Nb2Cu in P4/nmm, tetragonal by MACE-MPA-0 (machine-learned potential) -> E_form 0.0 eV/atom
Ca2PtPd in P4/mmm, tetragonal by GGA-PBEsol -> E_form -0.7 eV/atom
Zr5In3 in Cmmm, orthorhombic by GGA-PBEsol -> frequency of the lowest Γ-point optical mode (negative values denote imaginary frequencies) 27.95 cm⁻¹
NaLaTi2O6 in C2/m, monoclinic by GGA-PBEsol (remark: without LO-TO splitting) -> highest Γ-point phonon frequency 849 cm⁻¹
SrPb2Bi in P4/mmm, +1.6% biaxial strain in the (110) plane, other dimensions held by LDA (VWN) -> average Fermi velocity 6.274 10⁵ m/s
Nb3WS8 in R3m, rhombohedral by HSE06+D3(BJ) -> D(E) averaged from about 0.4 eV below to about 0.4 eV above E_F 0.378 states/eV per atom
LuTiNO2 in I212121 by HSE -> density ρ 7.979 g/cm3, ⟨d_NN⟩ 2.016 Å, lattice parameter a 5.375 Å, b-axis length 5.457 Å, cell length c 7.629 Å, mean Lu-site bond distance (CN = 5) 2.276 Å
Ag2Hg2P2Se3S5 in P1 by rMS-RPBEl (remark: doubtful: it includes the strain energy of another functional's geometry) -> E_form -0.1 eV/atom
Sr2CrNbO6 in C2/m, monoclinic, +3% [010] uniaxial strain, lateral dimensions fixed by GGA-PBEsol (remark: not the ground state) -> magnetic moment 0.3 μ_B/atom
Co4Al4SiGe in C2/m by PET-OMat-S (machine-learned potential) -> Voigt–Reuss–Hill shear modulus 84.91 GPa, Hill-averaged Young's modulus 214.3 GPa, max. Γ phonon freq. (computed cell) 379.3 cm⁻¹, E_mix (ref. Co2Al2Si and Co2Al2Ge, both P-3m1) 1.618 meV per atom, ν_H 0.262, isotropic aggregate V_P 6.885 km/s
Au5InAl4 in P4/mmm, tetragonal by r²SCAN+SOC -> average volume per atom 17 A^3/atom
Sr4Mn4Sn3Ge in I4mm, tetragonal by GGA-PBEsol (remark: not the ground state) -> density ρ 5.429 g/cm3, ⟨d_NN⟩ 2.842 Å, lattice parameter a 6.443 Å, cell length c 14.72 Å, mean Sn–neighbor distance (4 nearest neighbors) 2.742 Å, mean Ge–neighbor distance (4 nearest neighbors) 2.541 Å